DFT results

crystal	system	theory	principal component of A(¹⁷O) with the smallest absolute value [MHz]	principal component of A(¹⁷O) with the second-largest magnitude [MHz]	¹⁷O principal hyperfine coupling constant (largest in magnitude) [MHz]	core spin-polarisation contribution to A_iso(¹⁷O) [MHz]
corundum (alumina)	pair made of Al-site C and Al-site Zn, charge +2, spin 1, about C1 symmetry, nucleus: O with 3 Al at 1.86 to 2.06 Å, 2.73 Å from the atom with the most spin	DFT-HSE06	34.0	34.4	-143	49.6